We ran transition-state theory on optB88-vdW//r²SCAN+rVV10 on the reaction O-H* + Hf(NEtMe)4 → O-Hf(NEtMe)3* + HNEtMe (Hf(NEtMe)4 = tetrakis(ethylmethylamido)hafnium) at a full inhibitor layer of acetylacetone (enol) (bound by Hacac + OH* → C5H7O2* + H2O; 3.3 per nm²) on a-HfO2 (6.7 OH/nm²) (in-plane cell area 1.19 nm², pressure of the gas 10 Pa) (remark: not checked against measurements; a surface atom is drawn up, over an unknown barrier; an unconfirmed saddle; one patch of a glass that a learned potential made; with estimated vibrations) and found that its decadic logarithm of the reverse reaction rate constant, k in s⁻¹, at 250 °C is 5.3 and its log10 of the reactive uptake coefficient at 250 °C is -20.1.

We ran r2SCAN meta-GGA on phosphorus at the Σ3 (112)[1-10] symmetric tilt grain boundary in fcc copper (Cu-site substitution, d = 3.0 Å from the GB plane, GB area per solute 0.63 nm²) (remark: this method missed its lab check) and found that its solute segregation energy, referenced to a substitutional site in bulk Cu (negative values favour segregation) is -0.30 eV.

We ran LAK on r²SCAN geometries on an O atom (neighbours Ga at 1.86 Å (which has 4 O), Zn at 1.94 Å (3 O), Zn at 2.05 Å (4 O), Zn at 2.06 Å (4 O); 2.91 Å from the defect) at an O vacancy (charge +1; the missing O was bonded to 2 In and 2 Zn; nearest metals Zn at 1.8 Å, Zn at 1.9 Å, In at 2.2 Å, In at 2.6 Å and Ga at 3.3 Å) in amorphous InGaZnO_x (In/Ga/Zn molar ratio 2/1/2) (remark: not checked against measurements; a learned potential made the glass; it may ionize in a larger cell; this form is never the stable one in HSE06) and found that its isotropic component of the ¹⁷O hyperfine tensor is -63.5 MHz, its smallest-magnitude ¹⁷O A-tensor principal component is -54.7 MHz, its principal ¹⁷O HFCC (middle in magnitude) is -54.8 MHz and its ¹⁷O HFC tensor principal value of greatest magnitude is -81.1 MHz.

We ran ωB97M-V//ωB97X-D3(BJ) on gaseous SnF4(py) (name: tetrafluoro(pyridine)tin) and found that its proportion of C 2p character in the vertically ionised molecular orbital is 97 % and its root-mean-square radius of the orbital emptied on vertical ionisation is 1.7 Å.

We ran binary-encounter-Bethe (BEB) theory on Hartree-Fock orbitals with an ωB97M-V threshold on gaseous Al(OAc) (name: (acetato)aluminium) (remark: not checked against measurements) and found that its Maxwellian electron-impact ionization rate coefficient at Te = 2 eV is 5.8e-16 m³/s, its Maxwellian electron-impact ionization rate coefficient at Te = 3 eV is 3.3e-15 m³/s, its Maxwellian electron-impact ionization rate coefficient at Te = 5 eV is 1.6e-14 m³/s and its Maxwellian electron-impact ionization rate coefficient at Te = 10 eV is 7.1e-14 m³/s.

We ran r2SCAN meta-GGA on Lu6MoSb2 (P-62m, hexagonal) (r2SCAN-optimized geometry) (remark: without dispersion, so weakly bound layers or chains may lie too far apart) and found that its G/A (ballistic) across (0001) is 0.0488 ×10¹⁵ S/m², its G/A (ballistic) across (10-10) is 0.0797 ×10¹⁵ S/m², its G/A (ballistic) across (11-20) is 0.0814 ×10¹⁵ S/m² and its G/A (ballistic) across (10-11) is 0.0587 ×10¹⁵ S/m².

We ran RPBE on Al-site Si in the Σ5 (310)/[001] symmetric tilt GB of RuAl with the CsCl structure (boundary loaded with 1.18 solute atoms per nm²) (remark: not checked against measurements) and found that its segregation energy relative to the equivalent site in bulk RuAl (negative if bound), most stable site is -0.28 eV.

When Mg in place of Al paired with Hf in place of Al at the 180° domain wall on (21-30) in wurtzite AlN (an IDB* with a kink every 2½ cells, whose step moves those kinks, charge 0, defect at (0.333, 0.667, 0) and (-0.667, -0.333, 0) of the non-polar parent's cell, one defect per 82 Å² of wall) is calculated with PBEsol on r²SCAN+rVV10 geometries (remark: not checked against measurements), the overall activation energy for the domain wall to cross the defect, easier direction is 1.060 eV, the overall energy barrier for the domain wall to pass the defect, harder direction is 1.122 eV and the domain-wall motion barrier without the defect, for the same wall area is 0.940 eV.

We ran r²SCAN+rVV10 on a vacuum-separated Hf0.5Zr0.5O2 (100) slab containing 6 cation planes and constructed from the non-centrosymmetric orthorhombic structure (space group Pca2_1) (polar c axis, alternating Hf and Zr planes, under -1.5% biaxial strain, clean surfaces) (remark: not checked against measurements) and found that its specific surface energy (mean of both faces, relative to the equally strained crystal) is 1.9 J m⁻², its energy relative to the unstrained bulk monoclinic (P21/c) phase is 549.3 meV per cation, its energy of the corresponding bulk at the same strain with respect to unstrained monoclinic (P21/c) bulk is 59.1 meV per cation and its vacuum level on the side the polarization points toward minus that on the opposite side is -0.20 eV.

When AbC AcB-stacked antiparallel bilayer HfS2 (registry given bottom first, anions in caps, applied Ez = D/ε0 with z pointing up, frozen ions, vacuum potential offset is upper side minus lower side, applied ramp subtracted) is calculated with rev-vdW-DF2 (remark: not checked against measurements), the electrostatic potential step Δφ at 2 V/nm is 1952.8 mV.

We ran r²SCAN+rVV10 on the ligand transfer F* + HCl → Cl* + HF, which hands Cl to a top Mg atom (originally bonded to 5 F) on MgF2(110) slab (surface unit cell of 1.58 nm²) (remark: the ligand ends on another atom) and found that its zero-point energy correction to the reaction energy, from separated reactants to separated products is 0.04 eV.

We ran rev-vdW-DF2 on the NO* adlayer on Sc–Si-terminated ScSi(010) (axis lengths c < a < b) (1.16 nm² surface supercell) (remark: not checked against measurements; the surface itself rearranges; lies above a mixture of thinner and denser layers in rev-vdW-DF2; the program warned about an electronic state) and found that its average adsorption energy per adsorbate at a coverage of 5.2 nm⁻² (negative if bound) is -3.37 eV.

When the reaction RuO3(OH)* + H* → RuO3* + H2O* on Ru(10-15) is calculated with harmonic transition-state theory on r²SCAN+rVV10//rev-vdW-DF2 (remark: the same calculation in rev-vdW-DF2 missed its lab check on barriers; the saddle is only one stage's, and another may be higher; DFT didn't follow the whole path), the log10 of the forward reaction rate per site in s⁻¹ at unit coverages and 200 °C is 0.3, the log10 of the forward reaction rate per site in s⁻¹ at unit coverages and 300 °C is 2.6, the log10 of the forward reaction rate per site in s⁻¹ at unit coverages and 400 °C is 4.2 and the log10 of the backward rate constant in site⁻¹ s⁻¹ at 300 °C and unit coverages is 4.2.

When Al,W-codoped polar orthorhombic Hf0.5Zr0.5O2 (Pca2₁) with 6.25% Al and 3.12% W on the cation sites (0 GPa, Zr15Hf14Al2WO64 quasirandom supercell, single configuration) is calculated with DFT (PBEsol) (remark: not checked against measurements; uncertain, as one strain is very soft), the Hill average of the bulk modulus, KH is 190 GPa and the Hill-averaged shear modulus is 98 GPa.

We ran PBE0-D3(BJ) on gaseous InMe2(hfac) (hfac: hexafluoroacetylacetonato) and found that its dipole moment μ is 2.37 D, its HOMO eigenvalue is -7.58 eV, its calculated ΔE_HOMO-LUMO is 4.89 eV, its ZPVE is 362.8 kJ/mol, its molar entropy under standard conditions of pressure, 298 K is 598 J/(mol K) and its harmonic frequency of the mode with the highest IR intensity is 1718 cm⁻¹.

When polar orthorhombic (Pca21) ZrO2 with Al on 12.5% of the cation sites and compensating vacancies on 3.12% of the O sites (stress-free, one quasi-random Zr28Al4O62 cell, lowest unconstrained path found for polarization reversal in 32 formula units) is calculated with HSE06 on r²SCAN+rVV10 geometries (remark: not checked against measurements; the polar phase is strongly distorted), the ferroelectric switching barrier is 104.2 meV per formula unit.

When a single gas-phase pair of neutral Si and Xe atoms (lowest electronic state found, relative to the separated-atom limit) is calculated with scalar-relativistic ωB97M-V (remark: not checked against measurements), the energy relative to the separated atoms at R = 2 Å is 3.825 eV, the energy relative to the separated atoms at R = 2.2 Å is 1.695 eV, the energy relative to the separated atoms at R = 2.4 Å is 0.676 eV, the energy relative to the separated atoms at R = 2.6 Å is 0.197 eV and the energy relative to the separated atoms at R = 2.8 Å is -0.016 eV.

When a single gas-phase pair of neutral Mn and Kr atoms (Φ = V/VC, with VC the bare-nucleus Coulomb repulsion, lowest electronic state found) is calculated with scalar-relativistic r²SCAN (remark: not checked against measurements), the Coulomb screening function at an internuclear distance of 0.25 Å is 0.181, the Coulomb screening function at an internuclear distance of 0.3 Å is 0.143, the Coulomb screening function at an internuclear distance of 0.35 Å is 0.113, the Coulomb screening function at an internuclear distance of 0.4 Å is 0.0881, the Coulomb screening function at an internuclear distance of 0.45 Å is 0.0701 and the Coulomb screening function at an internuclear distance of 0.5 Å is 0.0570.

We ran RPBE + Boltzmann transport with electron-phonon scattering on niobium monosulfide (NbS) (P-6m2, hexagonal) (remark: the same calculation in r2SCAN missed its lab check on Hall coefficients for a constant mean free path) and found that its ordinary low-field Hall coefficient RH for B ∥ a at 295 K (negative for electrons) is -0.199 ×10⁻¹⁰ m³/C, its ordinary weak-field Hall coefficient at 295 K with the field along the c axis (negative for electron-like carriers) is -1.49 ×10⁻¹⁰ m³/C, its directional mean of the ordinary Hall coefficient for ωcτ ≪ 1 at 295 K (RH < 0 for electrons) is -0.628 ×10⁻¹⁰ m³/C and its Hall mobility μH limited by electron-phonon scattering (T = 295 K, from orientationally averaged quantities) is 3.1 cm²/Vs.

When HF-induced splitting of Hf(OH)3-OHf(OH)3 (HfO2 model cluster) at its Hf–O bond under aqueous conditions (3 extra explicit H2O, [etchant] = 1 M, incoming ligand coordinates to the metal first) is calculated with r²SCAN-D4/SMD//B3LYP-D4 (remark: this method missed its lab check; the change with temperature is unreliable; the metal has fewer neighbors than in many solids, so may react far more easily than its film; the metal may hold too few waters; ωB97M-V's barriers on metals are below measured ones; forms with a further bridge, which can be much lower, were left out), the log₁₀(k_TST/s⁻¹) per bond (80 °C, [etchant] = 1 M) is 5.2.

When the gas-phase ion-pair formation e⁻ + nBuSH → CH2CH2SH⁻ (as loosely held pieces) + C2H5⁺ + e⁻ (parent molecule: 1-butanethiol) is calculated with CCSD(T)//ωB97X-D3(BJ) (remark: not checked against measurements), the thermodynamic threshold (T = 0 K) is 9.69 eV.

We ran HSE06 on r²SCAN+rVV10 geometries on a MoSe2/WSe2/MoSe2 trilayer with AbA BcB AbA stacking (bottom to top) (site letters run upward, cations lowercase and anions uppercase, layers constrained to equal in-plane lattice constants) (remark: not checked against measurements) and found that its VBM at Γ relative to the vacuum level above is -5.346 eV, its share of the VBM partial charge density in layer 1 from the bottom is 16 %, its share of the VBM partial charge density in layer 2 from the bottom is 67 %, its share of the VBM partial charge density in layer 3 from the bottom is 16 %, its energy of the conduction band bottom at K with the top-side vacuum level set to zero is -3.808 eV and its fraction of the CBM probability density in layer 1 from the bottom is 50 %.

When interstitial Fe in zinc-blende SiGe (F-43m) (an ordered alloy, charge 0, spin 1, about Td symmetry, nucleus: Si with 4 Ge at 2.40 Å, 8.2 Å from the atom with the most spin, mean of 24 alike) is calculated with r²SCAN on HSE06 geometries (remark: the isotropic part lacks core polarization), the ²⁹Si isotropic hf coupling (Axx + Ayy + Azz)/3 is 1.06 MHz and the anisotropic ²⁹Si hyperfine constant b (A∥ = a + 2b) is -0.08 MHz.

When TiBr4 + SiH2Cl2 → TiBr3Cl + SiH2BrCl (gas-phase ligand exchange) is calculated with ωB97M-V//ωB97X-D3(BJ), the Eckart tunneling correction factor for the highest transition state at 100 °C is 1, the Eckart tunneling correction factor for the highest transition state at 200 °C is 1, the Eckart tunneling correction factor for the highest transition state at 300 °C is 1 and the Eckart tunneling correction factor for the highest transition state at 400 °C is 1.

We ran LAK on r²SCAN geometries on an O atom (bonded to 1 In, 2 Ga and 1 Zn; to 1 In and 2 Ga without the defect; 3.36 Å from the defect) at an O vacancy holding two H (charge +2; as one H on metal and a hydroxyl; the missing O was bonded to 2 In, 1 Ga and 1 Zn; nearest metals Ga at 1.7 Å, Zn at 2.2 Å, In at 2.3 Å, In at 2.3 Å and In at 3.7 Å) in amorphous InGaZnO4 (cooled at 270 K/ps) (remark: such values missed their lab check; a learned potential made the glass) and found that its ¹⁷O NMR quadrupolar coupling parameter C_Q is -3.37 MHz.

We ran HSE06 hybrid DFT on the Sn–H complex (Sn_Si–H_i) in silicon (Si) (overall spin moment 0 μB when the defect charge is +1, 1 μB when it is 0, metastable arrangement when it is +1) (remark: one charge is never the lowest (negative U); such values missed their lab check) and found that its structural relaxation energy of the q = +1 state from the atomic positions of the q = 0 state is 0.10 eV, its Huang–Rhys factor in charge state +1, starting from the geometry of charge state 0 is 8.2, its effective phonon energy ħΩ in charge state +1, along the +1/0 configuration coordinate is 13 meV, its structural relaxation energy of the q = 0 state from the atomic positions of the q = +1 state is 0.14 eV, its Huang–Rhys factor in charge state 0, starting from the geometry of charge state +1 is 9.1 and its effective phonon energy ħΩ in charge state 0, along the +1/0 configuration coordinate is 16 meV.

We ran transition-state theory on rev-vdW-DF2//r²SCAN+rVV10 on the reaction [C4H7O]* + Mo(cht)(CO)3 → [C4H7O]Mo(cht)(CO)2* + CO (Mo(cht)(CO)3 = tricarbonyl(cycloheptatriene)molybdenum) at a full inhibitor layer of butanal (bound by butanal → C4H7O* + ½ H2; 5.6 per nm²) on bare TiN(100) (1.78 nm² cell, gas at 10 Pa) (remark: not checked against measurements; a spectator ligand has slipped on or left its metal; with estimated vibrations) and found that its decadic logarithm of the reverse reaction rate constant, k in s⁻¹, at 250 °C is 7.6 and its log10 of the reactive uptake coefficient at 250 °C is -34.3.

We ran r²SCAN + transition-state theory on an O vacancy in amorphous In-Ga-Zn oxide (In:Ga:Zn = 5:1:3) (168-atom sample no. 1) (remark: a learned potential made the glass; not checked against measurements; a lower path may be missing) and found that its log₁₀ Dq (cm² s⁻¹), q = +2, at 100 °C is -19.6, its log₁₀ Dq (cm² s⁻¹), q = +2, at 200 °C is -16.1, its log₁₀ Dq (cm² s⁻¹), q = +2, at 300 °C is -13.8 and its log₁₀ Dq (cm² s⁻¹), q = +2, at 400 °C is -12.2.

When O-site Cl (Cl_O) in rutile titanium dioxide is calculated with DD-RSH-CAM, the distance between Cl and its nearest neighbor Ti in the +1 charge state is 2.31 Å, the off-centre displacement of the Cl atom at charge +1 is 0.20 Å, the distance between Cl and its nearest neighbor Ti in the 0 charge state is 2.31 Å and the off-centre displacement of the Cl atom at charge 0 is 0.15 Å.

When pseudomorphic Re on Pd(110) is calculated with DFT (PBEsol) (remark: the same calculation in r2SCAN+rVV10 missed its lab check on wetting), the formation energy per atom of monolayer 1 relative to the unstrained bulk metal (negative = wetting) is 1.47 eV, the per-atom energy of added monolayer 2 with the unstrained bulk metal as zero is -0.32 eV, the per-atom energy of added monolayer 3 with the unstrained bulk metal as zero is -0.13 eV, the first-monolayer wetting energy per unit area relative to the bulk metal (negative = wetting) is 2.21 J m⁻², the first-layer binding energy per atom with respect to isolated gas-phase atoms (positive if bound) is 7.32 eV and the energy per atom for the first ML to go subsurface, under the outermost substrate layer is -1.14 eV.

When CGaY3 (Pm-3m, cubic) (r2SCAN-optimized geometry) is calculated with r²SCAN+SOC (remark: its Fermi surface is small, so slight doping could change this greatly), the ρ₀ × λ, isotropic constant electron mean free path is 305 ×10⁻¹⁶ Ω m².

When the gas-phase dissociation GeHF2Cl → GeHF2 + Cl is calculated with ωB97M-V//ωB97X-D3(BJ) (remark: not checked against measurements), the 0 K bond dissociation energy is 4.09 eV.